HfO2(-111) (monoclinic, fluorinated, F coverage 18.3 nm⁻²), surface Hf atom (bonded to 4 F and 4 O, and to N of the adsorbate; 2.5 Å below the adsorbate-free surface's top heavy atom) beside intact adsorbed benzotriazole, coverage 0.76 × 10¹⁴ cm⁻² by r2SCAN+rVV10 (remark: the surface is metastable, as it has a lower form; a bond of the surface opens) => minimum Hf–F bond length 2.04 Å, longest Hf-F bond distance 2.25 Å, minimum Hf–O bond length 2.10 Å, longest Hf-O bond distance 2.30 Å, hafnium–nitrogen bond distance to the adsorbate 2.55 Å